| Crystal | Case | Functional | Remark | Result |
|---|---|---|---|---|
| Lu5Si3/diamond(110) metal-semiconductor junction | - | r2SCAN with HSE06 band edges | this method failed its lab check | electron barrier 4.24 eV; hole barrier 1.06 eV |
| interstitial Cu at the SiO2/4H-SiC(0001) interface | 1.74×10¹⁴ per cm² | DFT-HSE06 | energies inside the oxide are probably several eV too high; an idealized interface; this method failed its lab check | energy relative to the main interface site (as an interstitial, in the interior of 4H-SiC) 3.27 eV; energy relative to the main interface site (as an interstitial, in the interface) 0.00 eV; energy relative to the main interface site (as an interstitial, in the interior of SiO2) 0.04 eV |